First-principles data

crystal  case  functional  remark  result
indium gallium oxide (amorphous, 1 In per 5 Ga)  O atom (bonded to 3 Ga; 2.84 Å from the defect) at an O vacancy holding one H (charge -1; as H on metal; the missing O was bonded to 3 Ga; nearest metals Ga at 1.6 Å, In at 1.8 Å, Ga at 2.1 Å, Ga at 3.1 Å and Ga at 3.4 Å)  r²SCAN  such values missed their lab check; a learned potential made the glass; metals trap two of the electrons, and in HSE06 such forms are almost never as stable as charge +1  ¹⁷O quadrupole coupling constant (C_Q) 6.67 MHz; quadrupolar asymmetry parameter η_Q 0.58
amorphous InGaZnO4  O atom (bonded to 1 In and 2 Ga; 2.68 Å from the defect) at an O vacancy (charge +2; the missing O was bonded to 1 In, 1 Ga and 1 Zn; nearest metals Ga at 2.3 Å, In at 2.5 Å, Zn at 2.7 Å, Ga at 2.7 Å and Ga at 3.2 Å)  LAK on r2SCAN geometries  such values missed their lab check; a learned potential made the glass  ¹⁷O quadrupole coupling constant (C_Q) 5.90 MHz